Relaxed structures from a DFT study of Te on Sb's site at the Al core of the 30° Shockley partial in AlSb (F-43m)

They can include metastable forms and reference structures, such as a clean host or a free molecule. Learned potentials proposed many of the starting structures, and made any amorphous part.

The defect in the dipole's cell (Al288Sb287Te, charge +1), relaxed in r2SCAN:
576
Lattice="23.3494 -21.4254 1.0394 22.1577 21.4254 -0.9375 0 0 17.4789" pbc="T T T"
Sb 13.611 10.25 -0.401
Al 16.154 11.13 -0.263
Al 31.289 11.143 -0.331
Sb 18.729 6.685 -0.212
Sb 26.306 6.67 -0.179
Al 21.258 7.564 -0.177
Al 28.816 7.561 -0.241
Sb 21.229 10.238 -0.191
Sb 28.787 10.23 -0.242
Al 23.752 11.124 -0.186
Sb 16.183 13.813 -0.235
Al 18.723 14.696 -0.157
Al 26.272 14.689 -0.18
Al 18.801 4.013 -0.14
Al 26.382 3.999 -0.12
Sb 23.754 13.799 -0.147
Sb 18.792 17.373 -0.064
Sb 26.299 17.364 -0.096
Al 24 0.434 0.039
Al 16.574 0.458 0.046
Al 21.331 18.281 -0.037
Sb 14.119 -0.487 0.135
Al 14.143 -3.168 0.299
Al 29.271 -3.121 0.252
Sb 31.911 -7.561 0.421
Sb 34.461 -3.911 0.413
Al 11.685 -6.866 0.499
Al 34.444 -6.62 0.523
Sb 11.712 -4.237 0.508
Sb 9.136 -7.63 0.642
Al 6.643 -3.151 0.772
Al 37.016 -3.071 0.909
Sb 6.697 -0.458 0.932
Al 4.248 0.485 1.045
Sb 44.9 -0.463 1.166
Al 42.403 0.447 1.232
Sb 4.608 3.142 1.32
Sb 37.197 -0.394 1.366
Al 7.177 4.011 1.394
Sb 7.238 6.691 1.495
Al 37.656 4.107 1.608
Sb 37.608 6.756 1.654
Al 9.79 7.547 1.701
Sb 12.44 3.074 1.825
Te 35.068 3.279 1.822
Al 32.567 7.632 1.805
Sb 32.567 10.287 1.832
Al 12.344 11.17 1.76
Sb 14.911 6.683 1.867
Sb 30.083 6.686 1.939
Sb 17.429 10.247 1.935
Sb 10.437 -0.67 1.996
Al 14.968 4.006 1.952
Al 30.143 4.016 2.003
Sb 22.524 6.672 2.017
Al 17.447 7.569 1.959
Al 25.043 7.559 2.007
Sb 25.01 10.231 1.996
Al 19.963 11.129 1.992
Al 27.526 11.117 1.952
Sb 19.978 13.806 2.031
Sb 27.52 13.787 1.987
Al 22.506 14.698 2.049
Sb 32.737 -0.448 2.113
Sb 20.076 3.115 2.068
Sb 27.648 3.105 2.069
Al 22.598 4 2.081
Sb 22.56 17.374 2.142
Al 25.083 18.281 2.117
Sb 25.301 -0.46 2.218
Al 20.238 0.447 2.243
Al 27.81 0.433 2.18
Sb 17.731 -0.449 2.292
Al 12.821 0.448 2.253
Sb 20.4 -18.298 2.396
Al 22.923 -17.388 2.358
Sb 22.993 -14.713 2.441
Al 22.992 -6.689 2.448
Sb 22.929 -4.016 2.375
Al 17.878 -3.121 2.403
Al 25.45 -3.131 2.38
Al 17.98 -13.804 2.505
Al 25.522 -13.822 2.451
Sb 17.974 -11.135 2.532
Sb 25.548 -11.145 2.482
Al 28.081 -10.259 2.53
Al 20.495 -10.249 2.483
Sb 20.47 -7.576 2.465
Sb 28.075 -7.58 2.5
Al 15.422 -6.704 2.549
Sb 15.378 -4.03 2.499
Sb 30.568 -4.007 2.481
Al 33.097 -3.084 2.533
Al 30.609 -6.688 2.581
Al 10.399 -3.283 2.619
Sb 33.166 -11.18 2.689
Al 12.935 -10.283 2.674
Sb 12.922 -7.623 2.71
Sb 35.717 -7.557 2.739
Al 35.065 0.656 2.665
Al 7.872 -6.756 2.841
Sb 7.886 -4.093 2.905
Al 38.265 -6.701 2.977
Al 8.162 0.457 3.001
Sb 38.324 -4.017 3.067
Al 40.89 -3.147 3.168
Sb 3.08 -0.462 3.238
Al 0.588 0.458 3.301
Sb 41.155 -0.475 3.398
Al 38.66 0.387 3.507
Sb 8.5 3.083 3.562
Sb 38.788 3.093 3.76
Al 11.078 3.911 3.943
Sb 11.074 6.615 3.916
Al 36.374 7.622 3.873
Sb 33.833 6.827 3.985
Al 13.609 7.553 4.029
Sb 13.612 10.249 3.971
Al 31.304 11.142 4.039
Al 33.815 4.202 4.095
Al 28.823 7.573 4.132
Sb 28.794 10.242 4.127
Al 16.151 11.137 4.108
Sb 16.173 13.823 4.138
Sb 16.256 3.114 4.178
Sb 31.406 3.092 4.169
Al 18.791 4.002 4.234
Al 26.383 4 4.249
Sb 18.723 6.676 4.159
Sb 26.314 6.673 4.189
Al 21.253 7.561 4.195
Sb 21.229 10.236 4.178
Al 23.754 11.126 4.185
Sb 23.766 13.803 4.222
Al 18.714 14.698 4.218
Al 26.286 14.697 4.19
Al 31.513 0.394 4.332
Sb 23.874 3.108 4.274
Sb 18.772 17.375 4.319
Sb 26.341 17.376 4.27
Al 21.309 18.28 4.339
Sb 21.537 -0.454 4.416
Sb 29.014 -0.465 4.411
Al 24.04 0.438 4.395
Al 16.408 0.45 4.444
Sb 24.163 -18.29 4.538
Al 19.144 -17.394 4.591
Al 26.701 -17.385 4.552
Sb 26.78 -14.709 4.64
Al 21.735 -13.82 4.633
Sb 24.259 -7.58 4.642
Sb 19.151 -4.018 4.584
Sb 26.729 -4.025 4.588
Al 21.661 -3.124 4.551
Al 29.254 -3.128 4.632
Sb 13.879 -0.469 4.562
Sb 19.212 -14.717 4.674
Al 29.321 -13.824 4.709
Sb 21.75 -11.144 4.666
Sb 29.359 -11.141 4.728
Al 16.724 -10.25 4.73
Al 24.276 -10.255 4.663
Sb 16.699 -7.583 4.718
Al 19.211 -6.689 4.652
Al 26.788 -6.699 4.671
Al 14.099 -3.138 4.673
Sb 14.215 -11.153 4.827
Al 31.9 -10.254 4.848
Sb 31.917 -7.558 4.79
Sb 34.485 -3.91 4.781
Al 11.625 -6.694 4.878
Al 34.452 -6.619 4.889
Sb 11.591 -3.998 4.892
Sb 9.13 -7.617 5.011
Al 6.708 -3.157 5.137
Sb 6.974 -0.474 5.242
Al 37.067 -3.108 5.26
Al 35.121 0.724 5.278
Al 4.445 0.454 5.376
Sb 44.819 -0.462 5.561
Al 42.323 0.449 5.641
Sb 37.433 -0.477 5.719
Sb 4.637 3.127 5.679
Al 7.195 4.002 5.744
Sb 7.248 6.685 5.852
Al 37.618 4.101 5.969
Sb 37.634 6.756 6.033
Al 9.795 7.547 6.064
Al 12.343 11.172 6.129
Sb 12.399 3.048 6.218
Sb 35.132 3.239 6.155
Sb 14.898 6.664 6.242
Al 32.575 7.627 6.213
Sb 32.568 10.283 6.211
Al 14.946 3.981 6.331
Sb 30.085 6.685 6.307
Al 17.438 7.559 6.329
Sb 17.425 10.239 6.301
Al 27.526 11.111 6.324
Sb 20.083 3.115 6.435
Sb 27.644 3.106 6.438
Al 22.603 4 6.45
Al 30.142 4.013 6.351
Sb 22.527 6.672 6.385
Al 25.046 7.557 6.374
Sb 25.01 10.228 6.365
Al 19.96 11.123 6.36
Sb 19.981 13.801 6.396
Sb 27.515 13.78 6.363
Al 22.509 14.696 6.414
Sb 32.956 -0.397 6.471
Sb 22.568 17.373 6.5
Al 25.091 18.286 6.471
Sb 17.761 -0.455 6.593
Sb 25.27 -0.463 6.61
Al 20.261 0.447 6.576
Al 27.768 0.434 6.584
Al 22.904 -17.388 6.729
Sb 20.375 -18.296 6.766
Sb 22.985 -14.712 6.812
Al 25.514 -13.814 6.823
Sb 20.47 -7.572 6.842
Al 22.991 -6.689 6.822
Sb 15.38 -4.036 6.839
Sb 22.925 -4.016 6.751
Sb 30.59 -3.99 6.845
Al 17.881 -3.125 6.757
Al 25.445 -3.133 6.755
Al 12.665 0.429 6.805
Al 17.987 -13.793 6.876
Sb 17.981 -11.126 6.908
Sb 25.548 -11.138 6.851
Al 28.083 -10.253 6.902
Al 20.499 -10.243 6.857
Sb 28.083 -7.572 6.87
Al 15.427 -6.709 6.904
Al 30.618 -6.675 6.949
Al 33.124 -3.052 6.891
Al 12.935 -10.288 7.012
Sb 12.925 -7.629 7.004
Sb 33.167 -11.181 7.057
Sb 35.712 -7.555 7.113
Al 7.867 -6.768 7.221
Al 10.373 -3.279 7.194
Sb 7.864 -4.108 7.313
Al 38.259 -6.7 7.361
Sb 38.307 -4.017 7.469
Sb 3.123 -0.454 7.529
Al 40.867 -3.137 7.553
Al 0.626 0.459 7.616
Al 8.001 0.485 7.558
Sb 10.37 -0.662 7.81
Sb 41.056 -0.458 7.822
Al 38.555 0.475 7.97
Sb 8.461 3.113 7.954
Sb 38.789 3.15 8.141
Al 36.364 7.627 8.235
Al 11.055 3.926 8.325
Sb 11.064 6.625 8.289
Sb 13.611 10.249 8.339
Al 33.856 4.069 8.37
Sb 33.855 6.735 8.358
Al 13.604 7.555 8.398
Al 31.293 11.136 8.409
Sb 16.277 3.115 8.544
Sb 31.389 3.133 8.537
Sb 18.73 6.685 8.528
Al 28.821 7.556 8.504
Sb 21.229 10.238 8.549
Sb 28.79 10.226 8.497
Al 16.153 11.13 8.476
Sb 16.183 13.812 8.504
Al 31.602 0.47 8.619
Sb 23.872 3.105 8.647
Al 18.802 4.013 8.6
Al 26.384 3.997 8.622
Sb 26.309 6.668 8.561
Al 21.259 7.564 8.564
Al 23.753 11.123 8.555
Sb 23.754 13.798 8.593
Al 18.722 14.696 8.583
Al 26.272 14.688 8.561
Sb 26.298 17.363 8.644
Sb 29.098 -0.454 8.744
Sb 18.791 17.373 8.676
Al 21.33 18.282 8.702
Sb 21.489 -0.452 8.797
Al 24 0.434 8.779
Al 16.574 0.458 8.786
Sb 24.169 -18.29 8.895
Al 26.709 -17.388 8.906
Al 21.647 -3.122 8.922
Sb 14.119 -0.487 8.875
Al 19.149 -17.388 8.977
Sb 19.215 -14.712 9.048
Sb 26.783 -14.712 8.999
Al 21.735 -13.817 9.007
Sb 21.756 -11.141 9.036
Al 24.281 -10.252 9.035
Sb 24.266 -7.577 9.012
Al 19.198 -6.685 9.024
Al 26.795 -6.692 9.039
Sb 19.134 -4.012 8.956
Sb 26.741 -4.016 8.955
Al 14.143 -3.168 9.038
Al 29.269 -3.121 8.994
Al 29.326 -13.836 9.071
Sb 29.36 -11.151 9.095
Al 16.711 -10.248 9.101
Sb 16.682 -7.577 9.092
Sb 14.193 -11.131 9.198
Al 31.899 -10.259 9.217
Sb 31.911 -7.563 9.161
Al 11.685 -6.867 9.239
Sb 11.713 -4.238 9.247
Sb 34.465 -3.912 9.156
Al 34.443 -6.618 9.263
Sb 9.137 -7.635 9.38
Al 6.643 -3.152 9.512
Al 37.025 -3.07 9.65
Sb 6.696 -0.459 9.672
Al 4.247 0.485 9.784
Sb 44.898 -0.462 9.905
Al 42.401 0.447 9.972
Sb 37.193 -0.407 10.108
Sb 4.605 3.142 10.059
Al 7.174 4.011 10.133
Sb 7.236 6.69 10.234
Al 37.58 4.087 10.359
Sb 37.624 6.746 10.396
Al 9.788 7.547 10.441
Al 32.582 7.622 10.548
Al 12.343 11.169 10.499
Sb 12.44 3.074 10.564
Sb 35.076 3.259 10.559
Sb 14.911 6.683 10.607
Sb 32.569 10.281 10.571
Sb 10.437 -0.67 10.735
Al 14.968 4.006 10.691
Al 30.154 4.005 10.747
Sb 30.093 6.679 10.679
Al 17.447 7.57 10.699
Al 25.046 7.557 10.747
Sb 17.429 10.247 10.675
Sb 25.012 10.229 10.735
Al 19.962 11.129 10.732
Al 27.529 11.114 10.691
Sb 27.521 13.784 10.726
Sb 20.079 3.116 10.808
Sb 27.653 3.105 10.81
Al 22.602 3.999 10.822
Sb 22.527 6.672 10.756
Sb 19.977 13.806 10.771
Al 22.505 14.698 10.789
Sb 32.742 -0.456 10.857
Al 27.81 0.433 10.919
Sb 22.559 17.374 10.881
Al 25.082 18.281 10.856
Sb 25.302 -0.46 10.958
Sb 17.732 -0.448 11.031
Al 12.821 0.448 10.992
Al 20.239 0.448 10.983
Sb 20.401 -18.297 11.135
Al 22.921 -17.389 11.097
Sb 22.929 -4.014 11.114
Al 17.879 -3.12 11.143
Al 25.45 -3.13 11.12
Sb 22.993 -14.714 11.18
Al 17.977 -13.798 11.245
Al 25.521 -13.823 11.191
Sb 25.547 -11.146 11.221
Al 20.498 -10.244 11.223
Sb 20.472 -7.572 11.205
Sb 28.072 -7.584 11.239
Al 22.993 -6.687 11.188
Sb 15.378 -4.029 11.238
Sb 30.564 -4.014 11.219
Sb 17.98 -11.13 11.272
Al 28.08 -10.262 11.269
Al 15.422 -6.702 11.289
Al 30.605 -6.692 11.32
Al 33.089 -3.083 11.27
Sb 33.165 -11.181 11.429
Al 12.935 -10.283 11.415
Sb 12.922 -7.622 11.45
Al 10.4 -3.284 11.358
Al 35.054 0.716 11.354
Sb 35.716 -7.558 11.479
Al 7.874 -6.759 11.58
Sb 7.886 -4.095 11.644
Al 38.265 -6.705 11.718
Al 8.162 0.457 11.74
Sb 38.325 -4.024 11.808
Al 40.888 -3.146 11.908
Sb 3.078 -0.462 11.977
Al 0.586 0.458 12.04
Sb 41.152 -0.475 12.137
Al 38.657 0.398 12.241
Sb 8.499 3.082 12.301
Sb 38.805 3.1 12.489
Al 36.367 7.62 12.596
Al 11.077 3.911 12.682
Sb 11.074 6.615 12.655
Sb 33.832 6.818 12.737
Sb 13.611 10.249 12.71
Al 33.861 4.18 12.751
Al 13.608 7.553 12.768
Al 16.15 11.137 12.849
Al 31.307 11.139 12.776
Sb 16.256 3.114 12.917
Sb 31.425 3.102 12.916
Sb 18.723 6.677 12.898
Sb 26.319 6.672 12.929
Al 21.254 7.561 12.934
Al 28.829 7.569 12.867
Sb 21.23 10.236 12.917
Sb 28.797 10.24 12.866
Al 23.755 11.126 12.923
Sb 16.172 13.822 12.88
Al 26.287 14.696 12.928
Sb 23.88 3.108 13.016
Al 18.792 4.002 12.973
Al 26.39 3.999 12.99
Sb 23.766 13.803 12.961
Al 18.713 14.698 12.958
Sb 26.341 17.376 13.009
Sb 29.016 -0.465 13.149
Al 24.042 0.438 13.135
Al 31.513 0.405 13.062
Sb 18.771 17.375 13.058
Al 21.308 18.28 13.079
Sb 21.538 -0.453 13.156
Al 16.408 0.451 13.184
Sb 24.161 -18.29 13.278
Al 19.148 -17.395 13.336
Al 26.7 -17.386 13.292
Sb 19.152 -4.016 13.324
Sb 26.729 -4.025 13.328
Al 21.662 -3.123 13.291
Sb 13.879 -0.469 13.302
Sb 19.217 -14.717 13.411
Sb 26.78 -14.71 13.38
Al 21.736 -13.819 13.373
Al 29.32 -13.825 13.448
Sb 21.752 -11.143 13.405
Al 24.277 -10.255 13.402
Sb 24.259 -7.58 13.382
Al 19.212 -6.687 13.391
Al 26.788 -6.699 13.41
Al 14.099 -3.138 13.412
Al 29.253 -3.127 13.368
Sb 29.359 -11.142 13.468
Al 16.723 -10.248 13.467
Sb 16.7 -7.581 13.458
Sb 31.916 -7.559 13.529
Sb 34.483 -3.911 13.517
Sb 14.216 -11.153 13.566
Al 31.9 -10.255 13.588
Al 11.626 -6.693 13.616
Al 34.45 -6.618 13.628
Sb 11.591 -3.997 13.631
Sb 9.131 -7.62 13.751
Al 6.709 -3.158 13.875
Al 37.065 -3.108 13.996
Sb 6.975 -0.475 13.981
Al 35.111 0.702 13.97
Al 4.446 0.454 14.115
Sb 44.819 -0.462 14.302
Sb 37.428 -0.479 14.449
Al 42.323 0.449 14.377
Sb 4.637 3.127 14.418
Al 7.195 4.002 14.483
Sb 7.248 6.685 14.591
Al 37.612 4.098 14.683
Sb 37.635 6.753 14.757
Al 9.795 7.547 14.803
Sb 35.131 3.222 14.876
Al 32.574 7.632 14.94
Al 12.343 11.173 14.869
Sb 12.399 3.048 14.957
Sb 14.898 6.664 14.981
Sb 30.087 6.685 15.049
Sb 17.426 10.238 15.041
Sb 32.567 10.288 14.957
Al 14.945 3.981 15.069
Al 30.152 4.013 15.079
Sb 22.527 6.672 15.124
Al 17.438 7.558 15.068
Al 25.046 7.557 15.111
Sb 25.01 10.228 15.104
Al 19.961 11.123 15.099
Al 27.527 11.112 15.061
Sb 19.982 13.8 15.135
Sb 27.515 13.781 15.102
Sb 32.956 -0.402 15.202
Sb 20.083 3.115 15.174
Sb 27.652 3.107 15.184
Al 22.603 4 15.188
Al 22.509 14.696 15.153
Sb 22.568 17.373 15.239
Al 25.092 18.286 15.21
Sb 17.762 -0.455 15.332
Al 20.261 0.447 15.315
Al 27.77 0.434 15.319
Sb 25.272 -0.462 15.351
Sb 20.38 -18.296 15.511
Al 22.908 -17.388 15.473
Sb 22.926 -4.016 15.491
Al 17.881 -3.125 15.497
Al 25.446 -3.132 15.494
Al 12.665 0.429 15.544
Sb 22.986 -14.712 15.552
Al 17.988 -13.793 15.608
Al 25.515 -13.814 15.563
Sb 17.982 -11.126 15.645
Sb 25.548 -11.138 15.591
Al 28.082 -10.253 15.641
Al 20.499 -10.243 15.595
Sb 20.47 -7.571 15.581
Sb 28.081 -7.573 15.609
Al 15.428 -6.708 15.643
Al 22.991 -6.688 15.562
Sb 15.381 -4.036 15.579
Sb 30.587 -3.993 15.582
Al 33.118 -3.052 15.624
Al 12.935 -10.286 15.747
Sb 12.925 -7.627 15.744
Al 30.617 -6.677 15.687
Sb 33.167 -11.181 15.796
Sb 35.711 -7.554 15.852
Al 10.373 -3.279 15.933
Al 7.867 -6.767 15.959
Al 38.257 -6.697 16.102
Sb 7.864 -4.107 16.051
Sb 38.304 -4.012 16.209
Al 40.867 -3.138 16.292
Sb 3.125 -0.455 16.269
Al 8.001 0.485 16.296
Al 0.627 0.459 16.355
Sb 10.37 -0.662 16.549
Sb 41.06 -0.459 16.562
Al 38.557 0.464 16.689
Sb 8.462 3.113 16.693
Sb 38.782 3.141 16.859
Al 33.832 4.1 17.022
Sb 11.065 6.626 17.028
Al 36.372 7.633 16.952
Al 11.055 3.926 17.064
Sb 33.859 6.753 17.102
Al 13.604 7.555 17.138
Al 31.604 0.461 17.34
Sb 16.277 3.114 17.283
Sb 31.394 3.128 17.286
Sb 23.87 3.105 17.387
Sb 21.489 -0.452 17.537
Sb 29.098 -0.452 17.484
Sb 24.174 -18.29 17.637
Al 26.712 -17.388 17.647
Al 19.152 -17.387 17.718
Sb 26.785 -14.712 17.74
Al 21.736 -13.817 17.746
Sb 19.134 -4.013 17.696
Sb 26.742 -4.015 17.695
Al 21.647 -3.123 17.662
Sb 19.213 -14.711 17.784
Al 29.327 -13.835 17.811
Sb 21.755 -11.142 17.775
Sb 29.36 -11.15 17.835
Al 24.281 -10.252 17.774
Al 16.713 -10.248 17.837
Sb 16.682 -7.578 17.831
Sb 24.267 -7.576 17.751
Al 19.198 -6.686 17.763
Al 26.795 -6.691 17.778
Sb 14.193 -11.128 17.935
Al 31.899 -10.258 17.956
